* tetragonal Ba<sub>4</sub>O<sub>8</sub>Sr<sub>2</sub>Zr (space group I4/mmm, no. 139): r2SCAN+D3(BJ) average electronic part of the relative permittivity 3.593, long-wavelength index of refraction (isotropic average) 1.895, extraordinary minus ordinary refractive index 0.002
* B5N2SbPAs (space group Cm): SevenNet-l3i5 (machine-learned potential) (remark: doubtful: it relaxed to a cell whose proportions differ from the given one's by over 8%) mean atomic volume 10.5 Å³/atom
* tetragonal Hf<sub>3</sub>Pd<sub>2</sub>Ta (space group P4mm, no. 99), on the lattice of Hf3ZrPd2: DFT-r2SCAN out-of-plane (c-axis) ρλ product 33.53 10⁻¹⁶ Ω m²
* tetragonal As<sub>2</sub>BiCsZn<sub>4</sub> (space group P4/mmm, no. 123), +2% uniaxial strain along [001]: DFT-HSE06 (remark: doubtful) computed E<sub>g</sub>^dir 0.232 eV
* In3BP3As (space group Amm2): DFT-r2SCAN (remark: without LO-TO splitting) highest-frequency Γ mode without LO–TO splitting 596 1/cm
* VHgBr4 (space group C2/m): HSE06+D3(BJ) (remark: not the ground state) mean atomic volume 26.6 Å³/atom
* orthorhombic BrCl (space group Cmcm, no. 63), +1% biaxial strain in the (100) plane: r2SCAN+D3(BJ) (remark: doubtful: it relaxed to a cell whose proportions differ from the given one's by over 8%) strain energy per atom 0.545 meV per atom, average of the two in-plane principal stresses (tension taken as positive) 0.296 GPa
* trigonal InPd<sub>9</sub>Sb<sub>2</sub> (space group P-3m1, no. 164): DFT-r2SCAN mean atomic volume 16.1 Å³/atom